First-principles data

We ran DFT-r2SCAN on a neutral gallium antisite on the tin site in LaCu$_2$GaSn [P4/nmm, #129] (30-atom cell) and found that its DOS within ~0.4 eV of E$_F$ is 0.439 states/eV per atom.
When Zr$_4$Cd$_2$O [P$\bar{1}$, #2] is calculated with DFT-HSE06, the DOS within ~0.4 eV of E$_F$ is 0.602 states/eV per atom.
We ran DFT-r2SCAN on a neutral missing oxygen atom (next to 2 Cr and 1 Te) in MnCr$_2$TeO$_8$ [Cmmm, #65] (24-atom cell) (remark: not the ground state) and found that its DOS within ~0.4 eV of E$_F$ is 0.160 states/eV per atom, its total magnetic moment per cell is 18 Bohr magnetons and its max. atomic spin moment m$_s$ is 2.785 Bohr magnetons.
When a neutral missing selenium atom in a sheet of PtPdTe$_3$Se (24-atom cell) is calculated with DFT-HSE06, the DOS within ~0.4 eV of E$_F$ is 0.295 states/eV per atom.